compound; space group; system; functional; remark; result
CaAl4O7; C2/c; Hf substituting for Ca, 1 in 4; r2SCAN+SOC; doubtful: the moment doesn't fit the electron count, so bands are partly filled on this k-mesh; "net spin moment of the cell 0.866 μB; largest spin moment on one atom 0.633 μB; largest orbital moment on one atom, in size 0.013 μB"
cubic K2ZrTaO6; Fm-3m, #225; neutral K vacancy (V_K), pure-element reservoirs, 30-atom supercell; PBEsol; -; formation energy 4.79 eV